SrHfZn6Ge3 in P-6
functional: PET-OMat-S (machine-learned potential)
lowest zone-center optical phonon frequency (negative if imaginary): 69.02 cm⁻¹

Sc₃TlN in Pm3̄m, no. 221
functional: MACE-MPA-0 (machine-learned potential)
lowest zone-center optical phonon frequency (negative if imaginary): 107.9 cm⁻¹

NiCu₂ in Fm3̄m, no. 225
functional: EAM (force field)
lowest zone-center optical phonon frequency (negative if imaginary): 178.1 cm⁻¹

BaB₆ in Pm3̄m, no. 221
functional: PBEsol
lowest zone-center optical phonon frequency (negative if imaginary): 185.2 cm⁻¹

ordered Ge₀.₇₅Sn₀.₂₅ in P3m1, no. 156
functional: MACE-MPA-0 (machine-learned potential)
lowest zone-center optical phonon frequency (negative if imaginary): 61.08 cm⁻¹

trigonal Te
functional: PBE+D3(BJ)
lowest zone-center optical phonon frequency (negative if imaginary): 80.95 cm⁻¹

LaPdBiSb in P4/nmm, on the lattice of LaAgBiSb
functional: MACE-MPA-0 (machine-learned potential)
lowest zone-center optical phonon frequency (negative if imaginary): 23.75 cm⁻¹

GeC2O6 in C222
functional: PBE
lowest zone-center optical phonon frequency (negative if imaginary): -253.4 cm⁻¹
direction-averaged optical dielectric constant: 3.189
polarization-averaged long-wavelength refractive index: 1.786

tetragonal PdO in P4₂/mmc, no. 131
functional: PBEsol
lowest zone-center optical phonon frequency (negative if imaginary): 158.1 cm⁻¹

zinc-blende AlP in F4̄3m, no. 216, under uniaxial strain of -1.5% in the [110] direction
functional: PBEsol
lowest zone-center optical phonon frequency (negative if imaginary): 437.6 cm⁻¹
direction-averaged optical dielectric constant: 8.298
polarization-averaged long-wavelength refractive index: 2.881
experimental value: unstrained AlP (F-43m): refractive index 3.03 (near band-gap wavelength); unstrained AlP (zinc-blende, F-43m): electronic permittivity 7.5

orthorhombic tridymite (SiO2) in C2221, -2% biaxial strain in the (001) plane
functional: PET-OMAD-S (machine-learned potential)
lowest zone-center optical phonon frequency (negative if imaginary): 42.69 cm⁻¹

RuWMo₂ in Fm3̄m, no. 225
functional: PBE
lowest zone-center optical phonon frequency (negative if imaginary): -65.02 cm⁻¹